Computed values

With HSE, we obtain for the (001) facet of orthorhombic Si$_{3}$C (space group No. 63) (slab thickness = 5.0 Å) a density of states within about 0.2 eV of the Fermi level of 0.308 states/eV per atom. With GGA-PBEsol, we obtain for tetragonal Li$_{4}$NpO$_{5}$ (space group No. 87) an elastic constant C44 of 64.17 GPa, a largest spin moment on one atom of 0.907 μB, a Poisson's ratio (Hill average) of 0.233, a longitudinal speed of sound in a polycrystal of 5.293 km/s, a transverse speed of sound in a polycrystal of 3.123 km/s and an elastic Debye temperature of 482.9 K. With DFT-LDA, we obtain for the (100) facet of tetragonal SrAg$_{2}$Al$_{2}$ (space group No. 139) (slab thickness = 8.7 Å) (remark: doubtful) a density of states within about 0.2 eV of the Fermi level of 0.630 states/eV per atom. Calculations on the $\mathrm{P_{N}}$ defect (site 2 of 4) in trigonal ZrTi$_{2}$N$_{3}$ (space group No. 164) (on 1 of 24 sublattice sites) with HSEsol yield a density of states within about 0.4 eV of the Fermi level of 0.308 states/eV per atom. With HSE, we obtain for cubic PtIn (space group No. 221) a bulk modulus of 160 GPa. Calculations on the (10$\bar{1}$1) facet of rhombohedral Pt$_{2}$Sn$_{3}$ (space group No. 167) (slab thickness = 11.1 Å) with SG4 (remark: doubtful: it includes the strain energy of another functional's geometry) yield a surface energy of 1.12 J/m2. With GGA-PBEsol, we obtain for the (010) facet of orthorhombic Pd$_{2}$B (space group No. 58) (slab thickness = 12.7 Å) a work function of 4.64 eV. Calculations on tetragonal ZrNH (space group No. 129) with HSE yield an onset of strong absorption (10 per μm) of 3.001 eV, a reflectance at 589 nm of 25.11 %, a refractive index at 589 nm of 3.009, an extinction coefficient at 589 nm of 0.003, a refractive index at 193 nm of 2.413 and an extinction coefficient at 193 nm of 1.873. With r²SCAN, we obtain for Ta2Ru3 (space group I4/mmm) a volume of 15.7 Å³/atom. With vdW-DF2, we obtain for the $\mathrm{Al_{Ge}}^{×}$ defect in trigonal CoAl$_{6}$Ge$_{2}$ (space group No. 157) (27-atom simulation cell) a density of states within about 0.4 eV of the Fermi level of 0.265 states/eV per atom. With HSE, we obtain for the (110) facet of rock salt ScSe (slab thickness = 15.3 Å) (remark: doubtful: it includes the strain energy of another functional's geometry) a surface energy of 0.81 J/m2. With GGA-PBEsol, we obtain for the $\mathrm{V_{F}}^{×}$ defect in tetragonal CaAuF$_{4}$ (space group No. 140) (24 atoms per supercell, pure elements as reference) a formation energy of 2.27 eV. With GGA-PBEsol, we obtain for tetragonal Ir$_{3}$Co$_{5}$ (space group No. 139) a density of states within about 0.4 eV of the Fermi level of 1.387 states/eV per atom, a spin polarisation near the Fermi level of -10.56 % and a largest spin moment on one atom of 1.662 μB. Calculations on a neutral Te-on-Pb antisite (next to 3 S, 1 Se and 2 Te) in Pb4S2SeTe (space group C2) (32-atom cell) with MVS yield a calculated widest gap near the Fermi level of 0.700 eV and a calculated gap between filled and empty levels of 0.700 eV. With HSE, we obtain for the $\mathrm{V_{Ba}}^{×}$ defect in tetragonal Ba$_{2}$Ag$_{3}$Al$_{4}$Sn (space group No. 115) (30 atoms per supercell, pure elements as reference) (remark: doubtful: it includes the strain energy of another functional's geometry) a formation energy of 3.20 eV. Calculations on the (010) facet of monoclinic LaY$_{5}$Bi$_{6}$ (space group No. 12) (slab thickness = 13.4 Å) with HSE yield a density of states within about 0.2 eV of the Fermi level of 0.172 states/eV per atom.